| Crystal | Symmetry | Method | Remark | Result |
|---|---|---|---|---|
| BiLaNa$_{2}$Te$_{4}$ | P2/m, No. 10 | vdW-DF2 | doubtful | directional harmonic mean hole mass ⟨1/m$_{h}$*⟩⁻¹ 0.404 m0 |
| AlMnSi | Pnma, No. 62 | HSE06 | doubtful | directional harmonic mean hole mass ⟨1/m$_{h}$*⟩⁻¹ 1.054 m0 |
| Zn$_{3}$Sn$_{2}$Te$_{5}$ | I$\bar{4}$m2, No. 119 | r²SCAN | - | directional harmonic mean hole mass ⟨1/m$_{h}$*⟩⁻¹ 0.352 m0 |
| Cd$_{2}$GeSe$_{4}$ | I$\bar{4}$2m, No. 121 | mTASK | - | directional harmonic mean hole mass ⟨1/m$_{h}$*⟩⁻¹ 0.817 m0 |
| indium orthoarsenate | Cmcm, No. 63 | r²SCAN | - | directional harmonic mean hole mass ⟨1/m$_{h}$*⟩⁻¹ 1.696 m0; maximum zone-centre phonon frequency ω$_{max}$ of the modelled cell 911.6 1/cm |
| MgAgSbO$_{4}$ | I$\bar{4}$, No. 82 | TM | doubtful | directional harmonic mean hole mass ⟨1/m$_{h}$*⟩⁻¹ 4.660 m0 |
| CdZnSr$_{2}$O$_{2}$Se$_{2}$ | Cm, No. 8 | BEEF-vdW | - | directional harmonic mean hole mass ⟨1/m$_{h}$*⟩⁻¹ 0.441 m0 |
| ZnCaO$_{2}$ | Cmcm, No. 63 | rev-vdW-DF2 | - | directional harmonic mean hole mass ⟨1/m$_{h}$*⟩⁻¹ 1.123 m0 |
| SnLiCsBr$_{2}$Cl$_{4}$ | C2, No. 5 | r2SCAN+D3(BJ) | doubtful | directional harmonic mean hole mass ⟨1/m$_{h}$*⟩⁻¹ 4.962 m0 |
| PdCs$_{2}$Se$_{2}$ | Immm, No. 71 | mBEEF | doubtful | directional harmonic mean hole mass ⟨1/m$_{h}$*⟩⁻¹ 1.554 m0 |
| Ge4S5O3 | P1 | r²SCAN | - | directional harmonic mean hole mass ⟨1/m$_{h}$*⟩⁻¹ 2.058 m0; maximum zone-centre phonon frequency ω$_{max}$ of the modelled cell 834.7 1/cm; mixing enthalpy with respect to P41212 GeO$_{2}$ and P41212 GeS$_{2}$ 56.91 meV per atom |
| CdCaBaSb$_{2}$ | Cmc2$_{1}$, No. 36 | PBEsol | doubtful: the gap is so narrow that the bands may be inverted | directional harmonic mean hole mass ⟨1/m$_{h}$*⟩⁻¹ 0.184 m0 |
| TlAgGeBr$_{6}$ | P312, No. 149 | TASK | - | directional harmonic mean hole mass ⟨1/m$_{h}$*⟩⁻¹ 1.411 m0 |
| KBrF$_{2}$ | P6$_{3}$/mmc, No. 194 | BEEF-vdW | - | directional harmonic mean hole mass ⟨1/m$_{h}$*⟩⁻¹ 2.615 m0; elastic stiffness coefficient c$_{11}$ 22.84 GPa; elastic stiffness coefficient c$_{12}$ 11.67 GPa; elastic stiffness coefficient c$_{13}$ 15.35 GPa; elastic stiffness coefficient c$_{33}$ 33.85 GPa |
| Ta$_{2}$K$_{3}$SbO$_{9}$ | P$\bar{3}$m1, No. 164 | PBEsol | doubtful | directional harmonic mean hole mass ⟨1/m$_{h}$*⟩⁻¹ 1.355 m0 |
| LiAg$_{2}$AsSe$_{4}$ | I$\bar{4}$, No. 82 | r2SCAN+D3(BJ) | - | directional harmonic mean hole mass ⟨1/m$_{h}$*⟩⁻¹ 0.380 m0 |
| GaKSSe | C2/m, No. 12 | LDA | doubtful | directional harmonic mean hole mass ⟨1/m$_{h}$*⟩⁻¹ 0.453 m0 |
| LaSeO$_{3}$Cl | P2$_{1}$/m, No. 11 | PBEsol | - | directional harmonic mean hole mass ⟨1/m$_{h}$*⟩⁻¹ 3.807 m0; G$_{Hill}$ 12.56 GPa; E$_{VRH}$ 33.94 GPa; Poisson's ratio (Hill) 0.351; isotropic aggregate V$_{P}$ 3.889 km/s |
| ScAlSe₂O₆F₂ | Pm | PBEsol | - | directional harmonic mean hole mass ⟨1/m$_{h}$*⟩⁻¹ 2.102 m0 |
| RbH$_{2}$I | Pmmn, No. 59 | SCAN+rVV10 | doubtful | directional harmonic mean hole mass ⟨1/m$_{h}$*⟩⁻¹ 1.811 m0 |
| PbHgCs$_{2}$Se$_{4}$ | I$\bar{4}$, No. 82 | LDA | - | directional harmonic mean hole mass ⟨1/m$_{h}$*⟩⁻¹ 0.427 m0; elastic stiffness coefficient c$_{11}$ 49.26 GPa; elastic stiffness coefficient c$_{12}$ 26.32 GPa; elastic stiffness coefficient c$_{13}$ 14.36 GPa; elastic stiffness coefficient c$_{33}$ 23.01 GPa |
| SnGa$_{4}$Sb$_{2}$S | I$\bar{4}$2m, No. 121 | TASK | - | directional harmonic mean hole mass ⟨1/m$_{h}$*⟩⁻¹ 0.123 m0 |
| PdLiCsH$_{2}$ | I4mm, No. 107 | mBJ | - | directional harmonic mean hole mass ⟨1/m$_{h}$*⟩⁻¹ 0.496 m0 |
| Sn$_{2}$BaS$_{3}$ | I4/mmm, No. 139 | PBEsol | doubtful: the gap is so narrow that the bands may be inverted | directional harmonic mean hole mass ⟨1/m$_{h}$*⟩⁻¹ 0.089 m0 |
| Ca$_{4}$Te$_{3}$O | Pm$\bar{3}$m, No. 221 | PBEsol | - | directional harmonic mean hole mass ⟨1/m$_{h}$*⟩⁻¹ 0.491 m0; G$_{Hill}$ 28.65 GPa; E$_{VRH}$ 70.84 GPa; maximum zone-centre phonon frequency ω$_{max}$ of the modelled cell 232.1 1/cm; Poisson's ratio (Hill) 0.236; isotropic aggregate V$_{P}$ 4.468 km/s |
| ScYLa$_{2}$O$_{6}$ | P$\bar{6}$m2, No. 187 | PBEsol | - | directional harmonic mean hole mass ⟨1/m$_{h}$*⟩⁻¹ 1.533 m0; G$_{Hill}$ 36.72 GPa; E$_{VRH}$ 99.17 GPa; elastic stiffness coefficient c$_{11}$ 145.0 GPa; elastic stiffness coefficient c$_{12}$ 95.73 GPa; elastic stiffness coefficient c$_{13}$ 52.03 GPa |
| MgGeSbAsO8 | Cm | optB88-vdW | doubtful | directional harmonic mean hole mass ⟨1/m$_{h}$*⟩⁻¹ 1.445 m0 |
| Y2ScGaN4 | Pmmm | r2SCAN+SOC | - | directional harmonic mean hole mass ⟨1/m$_{h}$*⟩⁻¹ 0.351 m0 |
| Ag₂MgSiTe₄ | I4̄ | AM05 | - | directional harmonic mean hole mass ⟨1/m$_{h}$*⟩⁻¹ 0.266 m0 |
| aluminium tetraoxycarbide | I$\bar{4}$, No. 82 | TASK | - | directional harmonic mean hole mass ⟨1/m$_{h}$*⟩⁻¹ 5.214 m0 |
| SnZr$_{2}$S$_{3}$Se$_{3}$ | P3m1, No. 156 | r²SCAN | - | directional harmonic mean hole mass ⟨1/m$_{h}$*⟩⁻¹ 0.290 m0 |
| Zn$_{4}$HgSe$_{4}$Te | Imm2, No. 44 | HLE17 | - | directional harmonic mean hole mass ⟨1/m$_{h}$*⟩⁻¹ 0.331 m0 |